First-principles data

formula & symmetry & theory & result \\
\hline
YCu$_2$Zn$_4$ intermetallic & #139 & DFT (r2SCAN) & EFG V$_{zz}$ (Zn) 2.80 ×10²¹ V/m²; asymmetry parameter η of the Zn EFG tensor 0.50; Zn quadrupolar coupling magnitude 8.27 MHz; highest pure quadrupole resonance frequency of zinc 2.37 MHz \\
HfRhAl$_2$ intermetallic & #63 & DFT (r2SCAN) & EFG V$_{zz}$ (Hf) -20.5 ×10²¹ V/m²; asymmetry parameter η of the Hf EFG tensor 0.62; Hf quadrupolar coupling magnitude 1670 MHz; highest pure quadrupole resonance frequency of hafnium 344 MHz; EFG V$_{zz}$ (Rh) 5.00 ×10²¹ V/m²; asymmetry parameter η of the Rh EFG tensor 0.36 \\